InGaZnO4 with an amorphous structure, Ga atom (neighbours O at 1.80, 1.84, 1.88 and 1.89 Å; nearest metal Ga at 2.71 Å), defect-free, quenched sample 7 | DFT (r2SCAN) (remark: not checked against measurements; a learned potential made the glass) | Ga 1s BE shift (initial state only) vs. mean Ga BE of the defect-free film: 0.64 eV
Ga2O3 with an amorphous structure, Ga atom (bonded to 5 O; 2.65 Å from the defect) at interstitial H (charge +1; as a hydroxyl; nearest metals Ga at 2.4 Å, Ga at 2.5 Å, Ga at 2.6 Å, Ga at 2.6 Å and Ga at 2.7 Å) | DFT (r2SCAN) (remark: not checked against measurements; a learned potential made the glass; without the cell's charged background, about 0.2 eV higher per unit of positive charge; with the core hole its sign may differ) | Ga 1s BE shift (initial state only) vs. mean Ga BE of the defect-free film: 0.06 eV | initial-state Ga 1s core-level binding energy shift relative to the same atom in the defect-free structure: 0.05 eV
amorphous gallium-zinc oxide (5:1 Ga:Zn), Ga atom (bonded to 5 O; 3.48 Å from the defect) at interstitial H (charge -1; as a hydroxyl; nearest metals Ga at 2.3 Å, Zn at 2.4 Å, Ga at 2.5 Å, Ga at 2.6 Å and Ga at 2.7 Å) | DFT (r2SCAN) (remark: not checked against measurements; a learned potential made the glass; metals trap two of the electrons, and in HSE06 such forms are almost never as stable as charge +1; includes a lasting rearrangement of the glass; without the cell's charged background, about 0.2 eV higher per unit of positive charge; with the core hole its sign may differ) | Ga 1s BE shift (initial state only) vs. mean Ga BE of the defect-free film: -0.33 eV | initial-state Ga 1s core-level binding energy shift relative to the same atom in the defect-free structure: 0.11 eV
amorphous mixed oxide of indium, gallium and zinc in the atomic proportions 2:3:1, Ga atom (bonded to 4 O; 3.12 Å from the defect) at interstitial H (charge -1; as H on metal; nearest metals Zn at 1.6 Å, Ga at 2.6 Å, Ga at 2.7 Å, Ga at 3.1 Å and Ga at 3.1 Å) | DFT (r2SCAN) (remark: not checked against measurements; a learned potential made the glass; usually not the lowest form at this charge; without the cell's charged background, about 0.2 eV higher per unit of positive charge; with the core hole its sign may differ) | Ga 1s BE shift (initial state only) vs. mean Ga BE of the defect-free film: -0.12 eV | initial-state Ga 1s core-level binding energy shift relative to the same atom in the defect-free structure: -0.14 eV